* zinc blende Al0.67Sc0.33N doped with Si on 18.8% of cation sites, charge-compensated by cation vacancies on 6.25% of cation sites, fully relaxed, single Al20Sc16Si9N48 SQS: r2SCAN+rVV10 effective CN of Al 3.9, average bond distance of Al to its bonded neighbors 1.891 angstrom, effective CN of Sc 4.0, average bond distance of Sc to its bonded neighbors 2.090 angstrom, effective CN of Si 3.9, average bond distance of Si to its bonded neighbors 1.765 angstrom
* surface-chlorinated monoclinic HfO2(-111) (Cl coverage: 9.2 atoms/nm²), reaction Hf(CH3CN)* + CH3CN(g) → Hf(CH3CN)2* at a top Hf atom (originally bonded to 4 O and 3 Cl), 1.31 nm² slab cell: r2SCAN+rVV10 (remark: not checked against measurements; a state may be metastable; includes the strain of a crowded layer; may include a rearrangement of the surface) ΔE_rxn for the ligand-uptake step -0.51 eV
* trigonal Te [P3121], Sn on Te's site, with the pure elements as reservoirs: hybrid DFT (HSE06) (remark: an unsure finite-size correction; not checked against measurements) defect formation energy at mid-gap 0.18 eV, energetically most favorable charge state, Fermi level halfway between VBM and CBM -2 e, formation energy at the VBM for charge state 0 0.64 eV, formation energy at the VBM for charge state -1 0.72 eV, formation energy at the VBM for charge state -2 0.90 eV
* gas-phase reaction ReMe(CO)5 → Re(CO)5 + Me: CCSD(T)//PBE0-D3(BJ) bond strength as the dissociation enthalpy at T = 298 K 240.6 kJ mol⁻¹
* pristine Ru(0001), reaction [C6H15O3Si]* + Ru(EtCp)2 → EtCp* + [C6H15O3Si]Ru(EtCp)* (Ru(EtCp)2 = bis(ethylcyclopentadienyl)ruthenium) at a full inhibitor layer of trimethoxy(propyl)silane (bound by Si(nPr)(OMe)3 → SiC6H15O3* + ½ H2; 1.9 per nm²), surface cell area 1.57 nm², p = 10 Pa: transition-state theory on r2SCAN+rVV10 (remark: not checked against measurements; a higher saddle may lie on the way; with estimated vibrations) base-10 logarithm of the Arrhenius A factor for reaction from the adsorbed precursor state in s⁻¹ at 250 °C 12.8, log k (base 10, k in s⁻¹) for the surface reaction from the adsorbed state at 250 °C -21.7
* the reaction NH* → H* + N* on Si-terminated MnP-type RhSi(011) (axes b < a < c): harmonic transition-state theory on optB88-vdW//rev-vdW-DF2 (remark: the same calculation in rev-vdW-DF2 missed its lab check on barriers) log10(k_f/s⁻¹) at 200 °C -3.3, log10(k_f/s⁻¹) at 300 °C -0.4, log10(k_f/s⁻¹) at 400 °C 1.6, log10 of the reverse rate constant in s⁻¹ at 300 °C, per site at unit coverages 3.4
* Zn and Ti co-doped wurtzite GaN (16.7% and 16.7% of cation sites, respectively), (0001) epitaxial film, +2% biaxial strain, alloy modeled by one Ga32Zn8Ti8N48 SQS: DFT (r2SCAN) (remark: not checked against measurements) ε_⊥(0) relative to c at fixed strain 12.14, c-axis static dielectric constant, strain-clamped 14.04
* wurtzite AlN:Si with 18.8% cation-site substitution and 6.25% of cation sites vacant for charge compensation, fully relaxed, single Al36Si9N48 SQS: hybrid DFT (HSE06) (remark: the same calculation in r2SCAN+rVV10 missed its lab check) thickness-mode electromechanical coupling coefficient kt² 7.2 %
* clean (100) facet of the cubic polymorph of TaN (distorted structure), Si atom (in H2ISi; bonded to 2 H and I, and to Ta of the surface) of reacted SiH2I2 (split into H2ISi (on Ta) and I (on Ta)), adsorbed at a surface density of 0.65 × 10¹⁴ per cm²: r2SCAN+rVV10 (remark: the thin slab distorts; the surface is metastable, as it has a lower form; other products may be lower) Si–H bond length 1.49 angstrom, Si–I bond length 2.69 angstrom, r(Si_ads–Ta_surf) 2.64 angstrom, perpendicular height above the outermost heavy atom of the adsorbate-free substrate 2.0 angstrom
* bare Mo(110), reaction Ta(NtBu)(NMe2)3 → Ta(NMe2)3* + NtBu* (Ta(NtBu)(NMe2)3 = (tert-butylimido)tris(dimethylamido)tantalum), 1.12 nm² cell, gas at 10 Pa: transition-state theory on r2SCAN+rVV10 (remark: this method missed its lab check on sticking probabilities; crowded by its periodic images; with estimated vibrations) log10 of net reaction events per site per second at 150 °C, disregarding competing reactions 3.7, log10 of net reaction events per site per second at 250 °C, disregarding competing reactions 4.1, log10 of net reaction events per site per second at 350 °C, disregarding competing reactions 4.0, log10 of net reaction events per site per second at 450 °C, disregarding competing reactions 4.0
* quartz (SiO2) [#154], interstitial Ir, charge +1, spin 1, about C2 symmetry, nucleus: Si with 4 O at 1.60 to 1.63 Å, 3.4 Å from the atom with the most spin, mean of 2 alike: hybrid DFT (HSE06) (remark: the isotropic part lacks core polarization) smallest-magnitude principal value of the ²⁹Si hyperfine tensor 0.48 MHz, ²⁹Si hyperfine parameter A_2 (principal values ordered by magnitude) 1.53 MHz, silicon-29 hyperfine interaction along the principal axis of strongest coupling 1.59 MHz
* InGaZnO4 with an amorphous structure, Zn atom (bonded to 4 O at 1.96 to 2.07 Å), non-defective cell, melt-quench realization 7: HSE06 on r2SCAN geometries (remark: such values missed their lab check; a learned potential made the glass) ⁶⁷Zn C_Q 23.8 MHz
* gaseous SeH(SH), name: hydrido(sulfanyl)selenium: CCSD(T)//ωB97X-D3(BJ) (remark: not checked against measurements) vertical IE 9.59 eV, adiabatic IE 8.81 eV, electron affinity E(optimized neutral) − E(optimized anion) 0.88 eV, E(neutral) − E(anion) at the anion's equilibrium geometry 1.98 eV
* GaF3 on the hydroxylated (0001) face of alpha-phase Al2O3 bearing 15.3 bridging OH nm⁻², molecular adsorbate, areal density 0.73 nm⁻²: r2SCAN+rVV10 net QTAIM charge of the adsorbate -0.16 e, vacuum-level change caused by the adsorbate 1.00 eV
* wurtzite GaN with Zn on 16.7% of the cation sites and Ge on 16.7% of the cation sites, stress-free, one quasi-random Ga32Zn8Ge8N48 cell, single domain: DFT (LDA) (remark: the same calculation in r2SCAN+rVV10 missed its lab check) piezoelectric modulus d33 2.7 pm/V, piezoelectric modulus d31 -1.5 pm/V, piezoelectric modulus d15 -3.4 pm/V, clamped-film piezoelectric coefficient d33,f along c 1.93 pm/V
* H-doped β-Ga2O3 (C2/m, 1.11% of O sites substituted, 6.3×10²⁰ cm⁻³), periodically repeated neutral dopants, site with 3 Ga neighbors (1 tetrahedrally coordinated), r2SCAN lattice constants of the pristine host, site symmetry m, no SOC: LAK on r2SCAN geometries (remark: not checked against measurements; another form is close in energy, and other methods may prefer it) zone-folding-corrected Fermi velocity ratio v_F(doped)/v_F(undoped band) 0.95, unfolded spectral weight at the Fermi level 94 %, proportion of the band's wavefunction weight on H sites at E = E_F 0.3 %, Fermi-surface band character from the original atom on the dopant site, before substitution 0.5 %
* gas-phase dissociation iPrCp⁻ → C5H4 (SMILES [C]1C=CC=C1) + iPr⁻, parent molecule: isopropylcyclopentadienyl radical: ωB97M-V//ωB97X-D3(BJ) (remark: not checked against measurements) dissociation energy at 0 K 6.36 eV
* amorphous In-Ga-Zn-O (In:Ga:Zn = 4:1:1), O atom (bonded to 3 In and 1 Zn at 1.96 to 2.25 Å), non-defective cell, melt-quench realization 4: HSE06 on r2SCAN geometries (remark: such values missed their lab check; a learned potential made the glass) ¹⁷O quadrupolar coupling constant C_Q 4.72 MHz
* N at the asymmetric 104° grain boundary (2 -3 5)/(-1 0 -1) in MnP-type NiSi, lowest arrangement found, 3.16 solute atoms per nm²: r2SCAN + Landauer transport (remark: this method missed its lab check on pure metals' clean boundaries; the solute changed the boundary's structure; a lower structure may exist; may depend on the cell's size; may not be converged) excess specific resistance relative to the clean boundary 0.49 fΩ m², AR 2.42 fΩ m², mean reflection coefficient for electrons arriving from the (2 -3 5) grain 57.7 %, mean reflection coefficient for electrons arriving from the (-1 0 -1) grain 60.8 %, ballistic Landauer conductance per unit area 0.2445 ×10¹⁵ S/m²
* perovskite-phase SrTiO3 with La occupying 4 of the Sr sites and Ga occupying 4 of the Ti sites in 8 formula units, one special quasirandom structure, stress-free, space group P1, pseudo-cubic axes ordered a ≤ b ≤ c: PBEsol on r2SCAN+rVV10 geometries (remark: not checked against measurements) average Born effective charge of Sr along the a axis 2.60 e, average Born dynamical charge of Sr along b 2.67 e, mean Z*_cc(Sr) 2.68 e, average Born effective charge of La along the a axis 4.10 e, average Born dynamical charge of La along b 4.16 e, mean Z*_cc(La) 4.39 e
* clean bixbyite In2O3(111), reaction InCl3(CO)* + CO(g) → InCl3(CO)2* at a top In atom (originally bonded to 5 O), 1.78 nm² slab cell: ωB97M-V//r2SCAN+rVV10 (remark: not checked against measurements; a state may be metastable) ΔE_rxn for the ligand-uptake step -0.18 eV
* pristine TiN(100), (2,4-dimethylpentadienyl)(ethylcyclopentadienyl)ruthenium adsorbed on a full inhibitor layer of acetic acid (bound by AcOH → C2H3O2* + ½ H2; 5.6 per nm²), surface cell area 1.78 nm², p = 10 Pa: transition-state theory on rev-vdW-DF2//r2SCAN+rVV10 (remark: not checked against measurements; its electronic state is in doubt; with estimated vibrations) log10 θ_mol,eq (fractional, non-reactive) at 250 °C -11.4
* CCC(a) → C2(a) + C(a), IrAl(110), Al/Ir termination: rev-vdW-DF2 breaking C–C bond length in the transition state 1.97 angstrom, ν_imag of the transition state (magnitude, slab frozen) 450 cm-1, net Bader charge on the adsorbate in the activated complex -1.70 e, ΔZPE‡ (forward) -0.07 eV
* amorphous In-Ga-Zn oxide (In:Ga:Zn = 3:1:1), Zn atom (bonded to 4 O at 1.91 to 2.12 Å), defect-free, quenched sample 4: HSE06 on r2SCAN geometries (remark: such values missed their lab check; a learned potential made the glass) ⁶⁷Zn C_Q 25.4 MHz
* zinc-blende Ge0.5Si0.5, Ni substituting for Si, modeled as ordered, uncharged defects at 1E20/cm³: r2SCAN + T-matrix and Boltzmann transport (remark: this method missed its lab check; rough, as its electronic state depends on the k-points; the real, disordered material conducts heat much less well) mean phonon scattering rate at 0.5 THz due solely to defect-induced IFC changes 2.3 ns⁻¹, mean phonon scattering rate at 1 THz due solely to defect-induced IFC changes 600 ns⁻¹, mean phonon scattering rate at 1.5 THz due solely to defect-induced IFC changes 120 ns⁻¹, mean phonon scattering rate at 2 THz due solely to defect-induced IFC changes 100 ns⁻¹, mean phonon scattering rate at 3 THz due solely to defect-induced IFC changes 85 ns⁻¹, mean phonon scattering rate at 4 THz due solely to defect-induced IFC changes 88 ns⁻¹
* polar orthorhombic (Pca21) HfO2 with Ti on 6.25% of the cation sites, stress-free, one quasi-random Hf30Ti2O64 cell, single domain, axis 1 the long one and 3 along the polarization as counted from fluorite: DFT (r2SCAN) (remark: not checked against measurements) e33 -1.60 C/m2, e31 -2.78 C/m2, e32 -1.92 C/m2, e15 -0.51 C/m2, e24 0.59 C/m2
* Ge-S bond oxidation in an aqueous medium with Br2 as the oxidizing agent (GeS2 represented by a GeH2(OH)-SGeH3 cluster), stepwise oxidation mechanism, 3 additional explicit waters, etchant concentration 1 mol/L: ωB97M-V/SMD//B3LYP-D4 (remark: this method missed its lab check; the vibrations don't confirm a saddle) electronic energy of the second transition state relative to the separated reactants (Ge-O forms and Ge-S breaks) -33.5 kJ/mol
* Ar + Xe system (two neutral atoms in free space), lowest state found, referenced to the free atoms: scalar-relativistic LDA (remark: the same calculation in r2SCAN missed its lab check on noble gases' repulsion below 80 eV) interatomic potential at 0.6 Å 997.3 eV, interatomic potential at 0.7 Å 604.3 eV, interatomic potential at 0.8 Å 392.9 eV, interatomic potential at 0.9 Å 266.3 eV, interatomic potential at 1 Å 185.6 eV, interatomic potential at 1.1 Å 130.8 eV
* first intermediate in the aqueous cleavage of the Si-N bond of Si(NH2)3-N(CH3)SiH3 (a cluster model of SiCN) by HF with H3O⁺, 3 further explicit waters, etchant at 1 mol/L, its parts already together, associative path; at this point: adduct: ωB97M-V/SMD//B3LYP-D4 Wiberg bond index (WBI) for the Si-N bond to the departing group 0.75, net atomic charge of the silicon centre from intrinsic atomic orbitals 1.79 e, leaving-nitrogen IAO charge -1.03 e, Si-F Wiberg bond order (new bond) 0.58
* H2O adsorbed on Si(100)-(2×1), with one Br on each dimer atom, coverage 0.85 per nm², intact: HSE06-D3//r2SCAN+rVV10 (remark: not checked against measurements) E_ads (negative for stable adsorption) -0.24 eV
* RuSi [#221], free-standing 0.55 nm diameter [110] nanowire, 8 atoms per unit cell, composition Ru4Si4: DFT (r2SCAN) (remark: magnetic here, unlike the bulk, perhaps spuriously) largest atomic moment, m_max 0.70 μ_B, minimum local magnetic moment (negative if antiparallel to the largest) -0.02 μ_B, Σμ_i over all atoms in the 8-atom cell 1.78 μ_B
* gas-phase ligand exchange Cu(acac)2 + SiH2Cl2 → Cu(acac)Cl + SiH2ClOC(CH3)(CHC(CH3)(O)), acac: acetylacetonate: PW6B95-D3(BJ)//ωB97X-D3(BJ) (remark: not checked against measurements) enthalpy change of the reaction at 298 K 28.0 kJ mol⁻¹